Simulation summary

3R-WS2 (R3m); PBE+D3(BJ); unit-cell edge length a: 3.156 Å; unit cell dimension c: 18.10 Å; crystallographic density D$_x$: 7.910 g cm⁻³; average nearest-neighbour interatomic distance: 2.408 Å; shortest W–X distance (X in the first shell): 2.407 Å; longest W bond length in the first coordination shell: 2.408 Å [experiment: a = 3.16, c = 18.45 Å (3R), density = 7.73 g/cm³ (3R)]